Formula	Space group	Case	Theory	Remark	Result	experiment
MgH2O2	-	freestanding sheet	HSE06@PBE	-	conduction band minimum below the vacuum level 0.97 eV	-
(10-10) wurtzite aluminium nitride surface	-	t_film = 10.9 Å	PET-OMAD-S (machine-learned potential)	-	E_surf 2.25 J/m²	-
MoOs	#187	-	PET-OMAD-S (machine-learned potential)	-	formation energy from the elements 0.07 eV atom⁻¹	-
trigonal BaSi2	P-3m1	(11-20) surface, 6.1 Å film	PET-OMAD-S (machine-learned potential)	-	E_surf 0.58 J/m²	-
(001) NaCl-type strontium monoxide surface	-	t_film = 10.3 Å	HSE06@PBE	-	conduction band minimum below the vacuum level 1.03 eV	SrO (Fm-3m): electron affinity 1 eV
(11-20) In2AsSb surface	#156	t_film = 4.4 Å	PBEsol	-	nearest-neighbor distance averaged over all atoms 2.638 Å; slab thickness between the outermost nuclei 3.091 Å; shortest interatomic contact 2.589 Å	-
CuSbS2	Pmn21	(100) surface, 5.8 Å film	PBEsol	doubtful	density of electronic states g(E) within roughly 0.2 eV on either side of the Fermi level 0.238 states/eV per atom	-
ReSSe	#164	freestanding sheet, 3 monolayers	r²SCAN+rVV10	-	density of electronic states g(E) within roughly 0.2 eV on either side of the Fermi level 0.606 states/eV per atom	-
CsRb3	#225	-	PBEsol	-	density of electronic states g(E) within roughly 0.4 eV on either side of the Fermi level 0.948 states/eV per atom	-
Mg2Cd4Zn4TeS9	#160	well-separated dopants	r²SCAN	doubtful: the cells may differ in a second way, such as a distortion that only some of them made, so their differences needn't come from the stated change	E(pair) − E(isolated defects) -0.481 eV	-
(110) rock-salt manganous oxide surface	#225	t_film = 4.7 Å	MACE-MPA-0 (machine-learned potential)	not the ground state	E_surf 1.30 J/m²	-
(010) NbVAs4 surface	#8	t_film = 8.4 Å	PET-OMat-S (machine-learned potential)	-	E_surf 1.37 J/m²	-
zinc-blende InSb	F-43m	(110) surface, 11.5 Å film	PBEsol	-	conduction band minimum below the vacuum level 3.98 eV	electron affinity 4.59 eV (single crystal, (110) face, photoelectric threshold minus gap)
PbSiO4	#31	-	LDA	-	unit-cell edge length a 2.999 Å; unit cell dimension b 9.488 Å; unit-cell parameter c 4.418 Å; ρ 7.907 g cm⁻³; nearest-neighbor distance averaged over all atoms 1.876 Å; average distance from Si to its 6 nearest neighbors 1.835 Å	-
SiGeO4	#4	-	PBE	-	formation energy from the elements -2.15 eV atom⁻¹	-
GeSi2	P3m1	As substituting for Si (next to 4 Si), 1 in 16	PBEsol	-	unit-cell edge length a 3.909 Å; unit-cell parameter c 9.466 Å; average bond length at the dopant site (4 nearest neighbors) 2.442 Å; lattice volume change on a per-atom basis 0.168 %	-